compound; symmetry; system; functional; remark; result; measured
PbSeO4; P21/c; -; r2SCAN; -; "density 6.42 g/cm3; formation energy with respect to competing phases -106 meV per atom; cohesive energy (E_coh) 3.83 eV/atom"; density 6.37 g/cm³ (293 K)
(211) cubic pyrochlore cadmium pyroniobate surface; -; -; r2SCAN; may be polar; surface energy 1.28 J m⁻²; -
(041) ScSiH surface; No. 63; -; r2SCAN; -; surface energy 1.00 J m⁻²; -
Cd3Te2Se; Cc; -; G₀W₀@r²SCAN, with spin-orbit coupling where it matters, averaged at 300 K, over all directions; -; ⟨mh*⟩ (G₀W₀) 0.536 mₑ; -
RhZr2Y2; No. 139; -; r2SCAN; -; E_form -0.21 eV/atom; -
InMgCuTe3; No. 8; -; strained cells' stresses (r²SCAN); -; longitudinal modulus M passed to AMSET 68 GPa; -
Ag3TeSe; No. 155; -; r2SCAN; -; theoretical band-gap energy 0.00 eV; -
(101) CdAg2SiTe2Se2 surface; No. 5; -; r²SCAN+rVV10; -; surface energy 0.41 J m⁻²; -
ordered ErTe0.5Se0.5; No. 160; -; r²SCAN+rVV10; -; "density 8.95 g/cm3; formation energy with respect to competing phases -24 meV per atom; N(EF) 0.09 per eV per atom"; -
ordered CdTe0.2S0.8; No. 82; temperature: 600, bands: hse06, carriers: electrons, doping: 19; strained cells' stresses (r²SCAN); -; longitudinal modulus M passed to AMSET 77 GPa; -
Zn2CdSe3; No. 9; -; r2SCAN; -; theoretical Kane energy EP of the lowest direct interband transition 11.91 eV; -
B20 RuGe; P213; temperature: 300, grain: 50; Boltzmann equation in PET-MAD, on a structure that the potential relaxed and DFT didn't; -; "wave-like tunneling fraction of κL at room temperature from the Boltzmann transport equation with a machine learning potential 2.90 %; 4ph share of the total scattering rate of heat-carrying phonons at room temperature (phonon BTE with an ML potential) 6.8 %; MLIP-BTE mean free path Λ50 at 50% thermal conductivity accumulation at room temperature 24.4 nm; a-axis lattice thermal conductivity at room temperature (BTE, machine-learned potential) 6.53 W/(m K); κL along b at room temperature (BTE, MLIP) 6.53 W/(m K); lattice thermal conductivity κL in the c direction at room temperature from the phonon BTE with a machine learning interatomic potential 6.53 W/(m K)"; -
ScMoO4; Pbcn; -; Meep, on r²SCAN+U with the gap of HSE06; -; "wire grid polarizer contrast ratio at 365 nm 1.5 dB; optical transmission through the wire-grid polarizer (WGP) at 365 nm 94 %"; -
CrTi4N5; I4/mmm; double counting: fixed, bands: r2scan, kelvin: 600; r²SCAN+DMFT at 600 K with a fixed double counting, paramagnetic, with an assumed rate for phonons; with mostly assumed scattering; "DMFT resistivity in the paramagnetic state at 600 K 41 μΩ cm; paramagnetic DMFT Seebeck coefficient at 600 K 0.1 μV/K"; -
Hf4Fe2In5; P2/m; -; r2SCAN; -; "modulus of elasticity in shear 60 GPa; tensile modulus 149 GPa"; -
CuPdSr; No. 74; -; r2SCAN; -; cell volume per atom 19.4 Å³ per atom; -